Calculated properties

Compound	Space group	Case	Theory	Remark	Result
B2Ti3	P4/mbm, tetragonal	neutral vacant titanium site (12-fold site), 30-atom cell	GGA-PBEsol	-	density of states within about 0.4 eV of the Fermi level 0.848 states/eV per atom
Mn2Rh9Cu	P4/mmm	-	r²SCAN	-	density of states within about 0.4 eV of the Fermi level 1.239 states/eV per atom; spin polarisation near the Fermi level 33.19 %; largest spin moment on one atom 3.811 μB
Ni12Pt2Si7	P-6, hexagonal	-	TM	-	density of states within about 0.4 eV of the Fermi level 0.437 states/eV per atom
Hf3TiN4	C2/m	-	GGA-PBEsol	-	density of states within about 0.4 eV of the Fermi level 0.354 states/eV per atom
mitrofanovite Pt3Te4	-	niobium-for-platinum substitution (next to 6 Te), 1 in 12	r²SCAN	-	density of states within about 0.4 eV of the Fermi level 0.389 states/eV per atom
β-LiPb	Pm-3m	neutral Li-on-Pb antisite, 32-atom cell	r²SCAN+rVV10	-	density of states within about 0.4 eV of the Fermi level 0.327 states/eV per atom
WTi2Si2C5	R3m	B substituting for C (site 3 of 5), 1 in 20	r²SCAN	-	density of states within about 0.4 eV of the Fermi level 0.209 states/eV per atom
Ge2SnZr5	Fmmm, orthorhombic	zinc-for-tin substitution, 1 in 4	HSE	-	density of states within about 0.4 eV of the Fermi level 0.735 states/eV per atom
dititanium carbide	I41/amd, tetragonal	-	rMS-RPBEl	-	density of states within about 0.4 eV of the Fermi level 0.487 states/eV per atom
hexagonal Fe3Sn	-	tungsten-for-iron substitution, 1 in 18	r²SCAN	-	density of states within about 0.4 eV of the Fermi level 0.534 states/eV per atom; spin polarisation near the Fermi level -29.30 %; net spin moment of the cell 44.23 μB; largest spin moment on one atom 2.762 μB
InPd2Th2	P4/mbm, tetragonal	neutral vacant indium site, 30-atom cell	r²SCAN	-	density of states within about 0.4 eV of the Fermi level 0.696 states/eV per atom
Sc4Ru2PdGa	R-3m	-	GGA-PBEsol	-	density of states within about 0.4 eV of the Fermi level 0.512 states/eV per atom
La3LiMgSr	I4/mmm, tetragonal	-	r²SCAN	-	density of states within about 0.4 eV of the Fermi level 1.341 states/eV per atom; energy of mixing from SrLa3Mg2 and SrLa3Li2 in the P4/mmm structure 1.819 meV/atom
Mo10PSi5	C2, monoclinic	neutral silicon on the molybdenum site (6-fold site), 32-atom cell	GGA-PBEsol	-	density of states within about 0.4 eV of the Fermi level 0.705 states/eV per atom
Fe6CoNi	R-3m	-	r²SCAN+rVV10	-	density of states within about 0.4 eV of the Fermi level 0.460 states/eV per atom; spin polarisation near the Fermi level -38.50 %; largest spin moment on one atom 2.978 μB
O8Ru3Ti	P2/m, monoclinic	neutral vacant titanium site, 48-atom cell	r²SCAN	-	density of states within about 0.4 eV of the Fermi level 0.559 states/eV per atom
Hf2ZnSi	P-1	Pb substituting for Si, 1 in 8	GGA-PBEsol	-	density of states within about 0.4 eV of the Fermi level 0.570 states/eV per atom
ordered ScTe0.5Se0.5	P63/mmc, hexagonal	(11-20) surface plane, 5.8 Å film	HSE	-	density of states within about 0.4 eV of the Fermi level 0.432 states/eV per atom
CoPdSi4	R-3m, rhombohedral	neutral silicon on the cobalt site, 24-atom cell	AM05	-	density of states within about 0.4 eV of the Fermi level 0.294 states/eV per atom
Mo3Nb2Ta	Pmma, orthorhombic	neutral niobium on the tantalum site, 24-atom cell	HSEsol	-	density of states within about 0.4 eV of the Fermi level 0.631 states/eV per atom
ordered Zr0.5Ti1.5Ge	I4mm, tetragonal	neutral nitrogen interstitial, 30-atom cell	r²SCAN+SOC	-	density of states within about 0.4 eV of the Fermi level 0.849 states/eV per atom
Al4C5Zr2	R-3m, rhombohedral	phosphorus-for-carbon substitution (next to 5 Al), 5% P	r²SCAN	-	density of states within about 0.4 eV of the Fermi level 0.115 states/eV per atom
ScTiPd6	P4/mmm	Ag substituting for Pd (next to 8 Pd and 4 Ti), 1 in 24	r²SCAN	doubtful	density of states within about 0.4 eV of the Fermi level 0.394 states/eV per atom
HgPb3Sn2Te6	Pm, monoclinic	antimony-for-tellurium substitution (next to 5 Pb and 1 Sn), 1 in 12	OFR2	doubtful: the cells may differ in a second way, such as a distortion that only some of them made, so their differences needn't come from the stated change	density of states within about 0.4 eV of the Fermi level 0.335 states/eV per atom
PtRh2Sc3	P4/mmm, tetragonal	titanium-for-scandium substitution (next to 4 Pt and 4 Rh), 8.33% Ti	GGA-PBEsol	-	density of states within about 0.4 eV of the Fermi level 0.605 states/eV per atom
Ag3Br2Cl2	P-1	I substituting for Br, 1 in 10	GGA-PBEsol	-	density of states within about 0.4 eV of the Fermi level 0.397 states/eV per atom
CrRh3	Pm-3m	-	r²SCAN+SOC	-	density of states within about 0.4 eV of the Fermi level 1.039 states/eV per atom; largest spin moment on one atom 2.921 μB; largest orbital moment on one atom, in size 0.041 μB
Ca2CuS3	C2/m	-	SOGGA	-	density of states within about 0.4 eV of the Fermi level 0.140 states/eV per atom
MgScZn3	P21/m, monoclinic	neutral scandium self-interstitial, 40-atom cell	GGA-PBEsol	-	density of states within about 0.4 eV of the Fermi level 0.537 states/eV per atom
Si4Ti5	P41212, tetragonal	gallium-for-silicon substitution (site 2 of 2), 1 in 16	r²SCAN+D3(BJ)-ATM+SOC	-	density of states within about 0.4 eV of the Fermi level 0.618 states/eV per atom
ordered Hf0.5Zr2Ti0.5Si2	P4/m, tetragonal	neutral vacant zirconium site, 30-atom cell	GGA-PBEsol	-	density of states within about 0.4 eV of the Fermi level 0.765 states/eV per atom
AlCoRu	F-43m, cubic	neutral vacant ruthenium site, 24-atom cell	r²SCAN	-	density of states within about 0.4 eV of the Fermi level 0.775 states/eV per atom; spin polarisation near the Fermi level -23.30 %; net spin moment of the cell 20.39 μB; largest spin moment on one atom 1.945 μB